First-principles data

SnP2O3Cl8 [P-1] / r²SCAN+rVV10 / 5s orbital population per Sn atom (occupied states): 0.9 / band center ε_5s − E_VBM of occupied Sn states: -7.93 eV / 5p orbital population per Sn atom (occupied states): 1.0 / band center ε_5p − E_VBM of occupied Sn states: -3.91 eV / 3p orbital population per P atom (occupied states): 1.3 / band center ε_3p − E_VBM of occupied P states: -5.76 eV
Lu2HgO4 [C2/m] / DFT-r2SCAN / 5d orbital population per Lu atom (occupied states): 1.2 / band center ε_5d − E_VBM of occupied Lu states: -2.67 eV / 4f orbital population per Lu atom (occupied states): 14 / band center ε_4f − E_VBM of occupied Lu states: -1.75 eV / 5d orbital population per Hg atom (occupied states): 9.7 / band center ε_5d − E_VBM of occupied Hg states: -6.16 eV
MnTi5Te10 [P-1, No. 2] / r²SCAN+rVV10 / 5p orbital population per Te atom (occupied states): 4.4 / centroid of the occupied Te 5p PDOS (E_F = 0): -3.09 eV
CsKNaSb [P-3m1, No. 164] / r²SCAN+rVV10 / 5p orbital population per Cs atom (occupied states): 6.0 / band center ε_5p − E_VBM of occupied Cs states: -9.67 eV / 3p orbital population per K atom (occupied states): 6.0 / band center ε_3p − E_VBM of occupied K states: -14.63 eV / 5s orbital population per Sb atom (occupied states): 1.8 / band center ε_5s − E_VBM of occupied Sb states: -7.30 eV
MgIrCuGa [F-43m, No. 216] / DFT-r2SCAN / 5d orbital population per Ir atom (occupied states): 8.4 / centroid of the occupied Ir 5d PDOS (E_F = 0): -2.82 eV / 3d orbital population per Cu atom (occupied states): 9.8 / centroid of the occupied Cu 3d PDOS (E_F = 0): -3.50 eV / 4s orbital population per Ga atom (occupied states): 1.3 / centroid of the occupied Ga 4s PDOS (E_F = 0): -7.73 eV
MoCr4Ru [F-43m] / DFT-r2SCAN / 4d orbital population per Mo atom (occupied states): 5.2 / centroid of the occupied Mo 4d PDOS (E_F = 0): -2.42 eV / 3d orbital population per Cr atom (occupied states): 5.1 / centroid of the occupied Cr 3d PDOS (E_F = 0): -2.22 eV / 4d orbital population per Ru atom (occupied states): 7.2 / centroid of the occupied Ru 4d PDOS (E_F = 0): -2.73 eV
La2IrZn2 [C2/m, No. 12] / DFT-r2SCAN / 3d orbital population per Zn atom (occupied states): 9.9 / centroid of the occupied Zn 3d PDOS (E_F = 0): -7.35 eV
Ta2NbO6 [P42/mnm, No. 136] / DFT-r2SCAN / 5d orbital population per Ta atom (occupied states): 2.5 / band center ε_5d − E_VBM of occupied Ta states: -6.16 eV / 4d orbital population per Nb atom (occupied states): 3.2 / band center ε_4d − E_VBM of occupied Nb states: -3.63 eV / 2p orbital population per O atom (occupied states): 4.9 / band center ε_2p − E_VBM of occupied O states: -5.86 eV
Mg2Pt3Al9 [Cmcm, No. 63] / DFT-r2SCAN / 5d orbital population per Pt atom (occupied states): 9.0 / centroid of the occupied Pt 5d PDOS (E_F = 0): -4.95 eV / 3p orbital population per Al atom (occupied states): 2.4 / centroid of the occupied Al 3p PDOS (E_F = 0): -4.31 eV
MgPd14As [Amm2, No. 38] / DFT-r2SCAN / 4d orbital population per Pd atom (occupied states): 9.3 / centroid of the occupied Pd 4d PDOS (E_F = 0): -2.53 eV / 4s orbital population per As atom (occupied states): 1.7 / centroid of the occupied As 4s PDOS (E_F = 0): -11.80 eV / 4p orbital population per As atom (occupied states): 3.4 / centroid of the occupied As 4p PDOS (E_F = 0): -4.96 eV
CaCuN [P4/mmm] / DFT-r2SCAN / 3d orbital population per Cu atom (occupied states): 9.5 / centroid of the occupied Cu 3d PDOS (E_F = 0): -3.55 eV / 2p orbital population per N atom (occupied states): 4.8 / centroid of the occupied N 2p PDOS (E_F = 0): -3.26 eV
FeC4PH12Br4 [F-43m, No. 216] / r²SCAN+rVV10 / 4p orbital population per Br atom (occupied states): 5.5 / band center ε_4p − E_VBM of occupied Br states: -1.29 eV
EuPdCd [Pnma, No. 62] / DFT-r2SCAN / 4d orbital population per Cd atom (occupied states): 9.9 / centroid of the occupied Cd 4d PDOS (E_F = 0): -9.06 eV
Rb3CoAg2H9 [R-3m, No. 166] / DFT-r2SCAN / 4p orbital population per Rb atom (occupied states): 6.0 / centroid of the occupied Rb 4p PDOS (E_F = 0): -11.14 eV / 3d orbital population per Co atom (occupied states): 7.9 / centroid of the occupied Co 3d PDOS (E_F = 0): -1.25 eV / 4d orbital population per Ag atom (occupied states): 9.8 / centroid of the occupied Ag 4d PDOS (E_F = 0): -4.15 eV
La2RuPd3As4 [P-4m2, No. 115] / DFT-r2SCAN / 5d orbital population per La atom (occupied states): 2.1 / centroid of the occupied La 5d PDOS (E_F = 0): -2.80 eV / 4f orbital population per La atom (occupied states): 0.2 / centroid of the occupied La 4f PDOS (E_F = 0): -1.99 eV / 4d orbital population per Ru atom (occupied states): 7.4 / centroid of the occupied Ru 4d PDOS (E_F = 0): -2.21 eV
CaLaAgTe2Se [Cmcm] / r²SCAN+rVV10 / 4d orbital population per Ag atom (occupied states): 9.8 / band center ε_4d − E_VBM of occupied Ag states: -4.30 eV / 5d orbital population per La atom (occupied states): 2.0 / 4f orbital population per La atom (occupied states): 0.2 / band center ε_4f − E_VBM of occupied La states: -1.34 eV / 5s orbital population per Te atom (occupied states): 1.8
NiCuSi [P63/mmc, No. 194] / DFT-r2SCAN / 3d orbital population per Ni atom (occupied states): 9.0 / centroid of the occupied Ni 3d PDOS (E_F = 0): -2.77 eV / 3d orbital population per Cu atom (occupied states): 9.7 / centroid of the occupied Cu 3d PDOS (E_F = 0): -3.98 eV / 3p orbital population per Si atom (occupied states): 3.2 / centroid of the occupied Si 3p PDOS (E_F = 0): -5.07 eV
Zn4V2O9 [P21, No. 4] / DFT-r2SCAN / 3d orbital population per Zn atom (occupied states): 9.9 / band center ε_3d − E_VBM of occupied Zn states: -4.46 eV / 3d orbital population per V atom (occupied states): 2.9 / band center ε_3d − E_VBM of occupied V states: -3.65 eV / 2p orbital population per O atom (occupied states): 5.0 / band center ε_2p − E_VBM of occupied O states: -2.83 eV
Rb2MnU2Se6 [C2/m, No. 12] / r²SCAN+rVV10 / 4p orbital population per Rb atom (occupied states): 6.0 / centroid of the occupied Rb 4p PDOS (E_F = 0): -11.78 eV / 3d orbital population per Mn atom (occupied states): 5.3 / centroid of the occupied Mn 3d PDOS (E_F = 0): -3.67 eV / 6d orbital population per U atom (occupied states): 2.4 / 5f orbital population per U atom (occupied states): 2.9
La3Rh7B2 [I4/mmm, No. 139] / DFT-r2SCAN / 2p orbital population per B atom (occupied states): 2.3 / centroid of the occupied B 2p PDOS (E_F = 0): -4.29 eV
AgTaS3 [Cmcm, No. 63] / DFT-r2SCAN / 4d orbital population per Ag atom (occupied states): 9.8 / centroid of the occupied Ag 4d PDOS (E_F = 0): -3.86 eV / 5d orbital population per Ta atom (occupied states): 3.6 / 3p orbital population per S atom (occupied states): 4.5 / centroid of the occupied S 3p PDOS (E_F = 0): -3.90 eV
Au2GaAlSe4 [I-4, No. 82] / r²SCAN+rVV10 / 5d orbital population per Au atom (occupied states): 9.7 / band center ε_5d − E_VBM of occupied Au states: -3.28 eV / 4s orbital population per Ga atom (occupied states): 1.1 / band center ε_4s − E_VBM of occupied Ga states: -7.94 eV / 4p orbital population per Ga atom (occupied states): 1.7 / 3p orbital population per Al atom (occupied states): 1.7
MgNiSnO(PO4)2 [Pnma] / r²SCAN+U / 3d orbital population per Ni atom (occupied states): 8.2 / band center ε_3d − E_VBM of occupied Ni states: -2.43 eV / 5s orbital population per Sn atom (occupied states): 0.6 / band center ε_5s − E_VBM of occupied Sn states: -8.11 eV / 5p orbital population per Sn atom (occupied states): 0.9 / band center ε_5p − E_VBM of occupied Sn states: -5.75 eV
MgV2O4 [Pbcm] / r²SCAN+U / 3d orbital population per V atom (occupied states): 3.2 / band center ε_3d − E_VBM of occupied V states: -2.48 eV / 2p orbital population per O atom (occupied states): 5.1 / band center ε_2p − E_VBM of occupied O states: -4.41 eV
Sc2ZrGa2 [P4/mbm] / DFT-r2SCAN / 4p orbital population per Ga atom (occupied states): 2.6 / centroid of the occupied Ga 4p PDOS (E_F = 0): -2.12 eV
Zn5Ga2Al2 [Imma, No. 74] / DFT-r2SCAN / 3d orbital population per Zn atom (occupied states): 9.9 / centroid of the occupied Zn 3d PDOS (E_F = 0): -8.01 eV / 4s orbital population per Ga atom (occupied states): 1.5 / centroid of the occupied Ga 4s PDOS (E_F = 0): -6.37 eV / 4p orbital population per Ga atom (occupied states): 2.8 / centroid of the occupied Ga 4p PDOS (E_F = 0): -4.11 eV
BaGeN [C2/m, No. 12] / DFT-r2SCAN / 5p orbital population per Ba atom (occupied states): 5.9 / centroid of the occupied Ba 5p PDOS (E_F = 0): -13.93 eV / 4s orbital population per Ge atom (occupied states): 1.5 / centroid of the occupied Ge 4s PDOS (E_F = 0): -8.44 eV / 4p orbital population per Ge atom (occupied states): 3.0 / centroid of the occupied Ge 4p PDOS (E_F = 0): -2.66 eV
double perovskite Ca2ScSbO6 / DFT-r2SCAN / 2p orbital population per O atom (occupied states): 5.2 / band center ε_2p − E_VBM of occupied O states: -1.60 eV
CaRhAs [P213, No. 198] / DFT-r2SCAN / 4d orbital population per Rh atom (occupied states): 8.6 / centroid of the occupied Rh 4d PDOS (E_F = 0): -2.46 eV / 4s orbital population per As atom (occupied states): 1.6 / centroid of the occupied As 4s PDOS (E_F = 0): -11.59 eV / 4p orbital population per As atom (occupied states): 3.9 / centroid of the occupied As 4p PDOS (E_F = 0): -3.71 eV
NaBeAsO4 [I-4, No. 82] / DFT-r2SCAN / 4s orbital population per As atom (occupied states): 0.6 / band center ε_4s − E_VBM of occupied As states: -8.09 eV / 4p orbital population per As atom (occupied states): 1.2 / band center ε_4p − E_VBM of occupied As states: -4.33 eV / 2p orbital population per O atom (occupied states): 5.0 / band center ε_2p − E_VBM of occupied O states: -1.86 eV
Tl3ThNp2Te6 [C2/m, No. 12] / r²SCAN+rVV10 / 6d orbital population per Np atom (occupied states): 2.1 / 5f orbital population per Np atom (occupied states): 4.2 / centroid of the occupied Np 5f PDOS (E_F = 0): -1.93 eV / 5s orbital population per Te atom (occupied states): 1.7 / centroid of the occupied Te 5s PDOS (E_F = 0): -12.03 eV / 5p orbital population per Te atom (occupied states): 4.4
Rb2NbCl6 [I4/mmm, No. 139] / r²SCAN+rVV10 / 4p orbital population per Rb atom (occupied states): 6.0 / band center ε_4p − E_VBM of occupied Rb states: -10.84 eV / 4d orbital population per Nb atom (occupied states): 3.5 / 3p orbital population per Cl atom (occupied states): 5.5 / band center ε_3p − E_VBM of occupied Cl states: -3.77 eV